Computed values

Task: estimate the r2SCAN result for chalcopyrite BeN2Si (I-42d).
Answer: elastic constant C33 424.4 GPa, elastic constant C44 255.2 GPa, VRH Poisson's ratio 0.187, longitudinal wave speed cL in a polycrystal 12.25 km s⁻¹, aggregate shear-wave velocity VS 7.602 km s⁻¹ and θD^el 1230 K

Q: What does WC give for CaGaPtY (Amm2)?
A: The ΔEf is -0.81 eV per atom.

Task: estimate the r2SCAN result for MgS3Se2Zn4 (R3m) (+3.6% strain along the [1-100] axis, no transverse cell relaxation).
Answer: lowest zone-center optical phonon frequency (negative if imaginary) 40.82 cm⁻¹

Q: What does PBEsol give for Pd5In (P4/mmm)?
A: The average DOS within approximately ±0.2 eV of the Fermi level is 0.933 states/eV per atom, the free-carrier plasma energy averaged over all directions is 5.174 eV, the in-plane Drude plasma frequency is 5.073 eV, the intraband plasma frequency ωp (E ∥ c) is 5.370 eV, the ⟨ρλ⟩ (orientational average) is 8.791 10⁻¹⁶ Ω m² and the ab-plane ρ × λ is 8.345 10⁻¹⁶ Ω m².

Task: estimate the r2SCAN+rVV10 result for HfSSe (P21/m).
Answer: ⟨dNN⟩ (Hf site, 6-fold coordination) 2.605 Å

Q: What does PBEsol give for Cd2MgSe2Te (Imm2)?
A: The lowest zone-center optical phonon frequency (negative if imaginary) is 41.68 cm⁻¹, the average lattice thermal conductivity at room temperature is 4.560 W/(m K) and the average κL at room temperature (isotopically pure) is 4.654 W/(m K).

Task: estimate the LDA result for CdSe2TeZn2 (Cmc21).
Answer: theoretical energy gap 0.76 eV

Task: estimate the HSE06 result for PtRu (R-3m).
Answer: average DOS within approximately ±0.2 eV of the Fermi level 0.948 states/eV per atom and ⟨vF⟩ 5.874 10⁵ m/s

Task: estimate the PBEsol result for CaMgSe2 (R3m) (remark: without LO-TO splitting).
Answer: highest Γ-point phonon frequency 306 cm⁻¹

Q: What does r2SCAN give for Fe3Ga (Immm) ([010] axis strained uniaxially by -1%)?
A: The distance from iron to the furthest atom in its first coordination sphere is 3.103 Å and the average transverse strain is 0.329 %.

Task: estimate the SevenNet-l3i5 (machine-learned potential) result for Mn2Pb3Se2Te3 (R3m) (remark: not the ground state).
Answer: elastic constant C44 27.50 GPa, VRH Poisson's ratio 0.293, longitudinal wave speed cL in a polycrystal 3.035 km s⁻¹, aggregate shear-wave velocity VS 1.642 km s⁻¹ and θD^el 177.7 K

Q: What does r2SCAN give for BaMgSe2 (Cmcm)?
A: The theoretical lowest direct bandgap is 2.596 eV.